Calculated properties

crystal  symmetry  system  theory  remark  result
PbSr4S5  I4/mmm  (100) surface plane, 8.4 Å thin film  PET-MAD-S 1.6 (machine-learned potential)  -  surface energy per unit area 0.8 J/m^2
Au5YMg4  P4/mmm  Cd substitutional on Mg (Cd_Mg) (next to 8 Au and 6 Mg), substitution level 1/16  r²SCAN  -  a-axis lattice constant 3.339 Å; lattice parameter c 16.73 Å; avg. dopant–NN distance (14 neighbors) 3.075 Å; relative change in mean atomic volume 0.392 %
CuPdLa2Ge2  P-6m2  (11-20) surface plane, 6.4 Å thin film  PBEsol  -  work function Φ 3.7 eV
Ni2Y7Se2  Imm2  -  PBEsol  -  mean density of states in a window of roughly ±0.4 eV centred on EF 0.896 states/eV per atom
LaCsTe2  R-3m  -  HSE06  -  theoretical lowest direct bandgap 2.786 eV
BiPd9Hf2  P4/mmm  neutral Pd vacancy (V_Pd) (site 3 of 4), 24-atom cell, μi = μi(pure element)  r²SCAN  -  formation energy E_f 2.3 eV
InZnAsSe  R3m  (11-20) surface plane, 12.5 Å thin film  LDA  -  IP 5.4 eV
RuCeSiH  P4/nmm  neutral Si vacancy (V_Si), 32-atom cell, μi = μi(pure element)  r²SCAN  doubtful: it includes the strain energy of another functional's geometry  formation energy E_f 4.2 eV
Mg2ZnSSe2  Cmc21  As substituting for Se, 1 in 16  PBEsol  -  theoretical widest DOS gap near the Fermi level EF 1.723 eV; theoretical energy separation between the highest filled and lowest empty states 0.340 eV
Sn3AlV12  Fm-3  -  r²SCAN  -  atomic volume 15 Å³/atom
LuLi3Br6  C2  neutral O interstitial defect (O_i), 50-atom cell, μi = μi(pure element)  rev-vdW-DF2  doubtful: it includes the strain energy of another functional's geometry  formation energy E_f -0.1 eV
Al6Co3RhRu2  Pm  neutral Co vacancy (V_Co) (site 1 of 3), 36-site supercell  r²SCAN  -  mean outward NN displacement Δr around the defect -0.001 Å; largest host-atom relaxation distance 0.041 Å
Ta3Mo3C5N  P2  -  OFR2  doubtful: it includes the strain energy of another functional's geometry  formation energy -0.4 eV atom⁻¹
ordered Ta0.8Nb0.2W  P4/mmm  -  PBEsol  -  mean density of states in a window of roughly ±0.2 eV centred on EF 0.678 states/eV per atom; Voigt–Reuss–Hill shear modulus 80.89 GPa; E_Hill 220.0 GPa; elastic stiffness constant C11 385.0 GPa; elastic stiffness constant C12 195.8 GPa; elastic stiffness constant C13 201.2 GPa
Co2MnMo  P4/mmm  neutral H interstitial defect (H_i), 32-site supercell  r²SCAN  doubtful  largest host-atom relaxation distance 0.045 Å
AlCr3Hf2  R-3m  neutral Al vacancy (V_Al), 24-site supercell  r²SCAN  -  mean outward NN displacement Δr around the defect -0.014 Å; largest host-atom relaxation distance 0.066 Å